Computed values

Crystal	Symmetry	Functional	Result
PbBiInCl6	P-31c	r2SCAN+rVV10	field gradient Vzz (In) 0.90 ×10²¹ V/m²; field gradient's asymmetry (In) 0.00; quadrupole coupling size (In) 16.9 MHz; highest NQR line (In) 2.81 MHz; field gradient Vzz (Cl) -7.90 ×10²¹ V/m²; field gradient's asymmetry (Cl) 0.89
Pa2TeCl8	C2/m	r2SCAN + spin-orbit coupling	r2SCAN gap with the coupling 0.97 eV